Computed values

Ti2Ba3S6 (I4/mmm, #139) by DFT (PBEsol) => electronic DOS in a window of about ±0.4 eV centered on the Fermi energy 0.622 states/eV per atom, degree of spin polarisation around E_F 8.16 %, max. atomic spin moment m_s 0.095 μ_B